r2SCAN+rVV10 predicts that WF<sub>6</sub>/aminated m-HfO<sub>2</sub>(001) (3.8 μ-NH<sub>2</sub> and 3.8 μ-OH per nm²) (coverage 0.95 per nm², reacted: split into WNH2F5 (with NH2 from the surface, on Hf and O) and F (on Hf), 1 W-F bond opened) (remark: not checked against measurements; the surface is metastable, as it has a lower form; other products may be lower) has a ΔE<sub>ads</sub>, reactive, from the gas phase (exothermic < 0) of -2.06 eV.
transition-state theory on r2SCAN+rVV10 gives the reaction Ru(EtCp)2 → C14H17Ru* + H* (by C-H scission; Ru(EtCp)2 = bis(ethylcyclopentadienyl)ruthenium) at a full inhibitor layer of aniline (bound by aniline → C6H6N* + ½ H2; 2.0 per nm²), less one molecule per cell, on bare Co(0001) slab (1.47 nm² cell, gas at 10 Pa) (remark: not checked against measurements; an unconfirmed saddle; assumes that the H is carried off; with estimated vibrations) a log₁₀ of the net reaction rate per surface site (s⁻¹) at 150 °C, side reactions ignored of 4.2, a log₁₀ of the net reaction rate per surface site (s⁻¹) at 250 °C, side reactions ignored of 4.1 and a log₁₀ of the net reaction rate per surface site (s⁻¹) at 350 °C, side reactions ignored of 4.0.
r2SCAN+rVV10 gives wurtzite GaN alloyed with Ca and Ta at 25% and 12.5% of the cation sites, respectively (stress-free, one quasi-random Ga30Ca12Ta6N48 cell, single domain) (remark: functionals disagree widely) an electronic (clamped-ion) part of the piezoelectric coefficient e33 of -0.76 C/m² and an internal-strain contribution to the piezoelectric constant e33 of 1.03 C/m².
PBEsol gives a perovskite cell of 4 SrTiO<sub>3</sub> units with 3 of its strontium atoms replaced by barium (lowest arrangement found, (111) film clamped to the lattice of SrRuO3, space group Pm, pseudocubic axes a ≤ b ≤ c, single domain at 0 K and fixed strain) (remark: the same calculation in r2SCAN+rVV10 missed its lab check; for one orientation of the dopants; seems to include a switch that may be irreversible; the cell is polar, so this may be a frozen ferroelectric's response; r2SCAN+rVV10 missed a lab check of how strain shifts anatase's soft mode; omits the quantum motion that keeps real SrTiO3 non-polar) an out-of-plane induced polarization at 1 MV/cm (softer sense) of 61.53 μC cm⁻² and an energy-storage density W at 1 MV/cm normal to the film in the softer sense of 2.27 J/cm³.
rev-vdW-DF2 gives the reaction of adsorbed Al(CH<sub>3</sub>)<sub>3</sub> with adsorbed MoOF<sub>4</sub> to form adsorbed Al(CH<sub>3</sub>)<sub>3</sub>F and MoOF<sub>3</sub> on Mo(110) (remark: this method missed its lab check; the barrier may be too low, as DFT didn't follow the whole path) an activation energy E<sub>a</sub> (reference: reactants adsorbed separately) of 0.28 eV.
ωB97X-D3(BJ) predicts that the transition state of the gas-phase reaction Hf(MeCp)2(CH3)2 + SiH3NHSiH3 → Hf(N(SiH3)2)(MeCp)(CH3)2 + MeCpH (singlet path; second reactant: a molecular model of an imide bridge; surface modeled: silicon nitride; MeCpH: 1-methylcyclopentadiene) has a bond-forming H···C distance of 1.35 Å and a forming-bond H-C Mayer BO of 0.55.
PBEsol predicts that the rhodium zinc boride Rh<sub>8</sub>Zn<sub>5</sub>B<sub>4</sub> [Cmmm, orthorhombic] (r2SCAN structure, axes c < a < b) has an average carrier speed at the Fermi level of 5.52 ×10⁵ m/s.
rev-vdW-DF2 predicts that loss of one Br atom from adsorbed SiBr<sub>3</sub>Cl to the surface, forming SiBr<sub>2</sub>Cl* and Br*, on Si-terminated Mo<sub>3</sub>Si(110) (remark: this method missed its lab check; DFT didn't follow the whole path) has a forward activation barrier from the adsorbed reactant of 0.09 eV and an apparent activation energy relative to the gas-phase reactant of -0.55 eV.
r2SCAN predicts that the 180° domain wall on the (10-10) plane in wurtzite ZnSe (the zigzag inversion boundary IDB*, at +3% biaxial strain across the polar axis) (remark: not checked against measurements) has a domain wall energy of 102.2 mJ/m², a Peierls energy barrier for one-step translation of the whole domain wall of 196.8 mJ/m² and a polarization change from one side of the DW to the other of 108.8 μC cm⁻².
PBE0-D3(BJ)//ωB97X-D3(BJ) predicts that the gas-phase dissociative ionization e⁻ + GeCl4(py) → GeCl3(py)⁺ + Cl + 2 e⁻ (py: pyridine) (remark: not checked against measurements) has a thermochemical threshold at 0 K of 9.08 eV.
r2SCAN predicts that Ce-doped tetragonal Hf<sub>0.5</sub>Zr<sub>0.5</sub>O<sub>2</sub> (P42/nmc) with 6.25% of the cation sites substituted (clamped to the polar phase's (001) plane at -3% biaxial strain, in its own lowest orientation, one quasi-random Hf15Zr15Ce2O64 cell) (remark: the same calculation in r2SCAN+rVV10 missed its lab check) has an energy relative to the polar o-phase (Pca2_1) film of 8.8 meV per formula unit.
CCSD(T)//ωB97X-D3(BJ) gives the gas-phase EI fragmentation pathway Ru(CO)(NH<sub>3</sub>) + e⁻ → [Ru(NH<sub>3</sub>)]⁺ + CO + 2e⁻ (remark: not checked against measurements; a large triples correction) a thermochemical threshold at 0 K of 8.46 eV.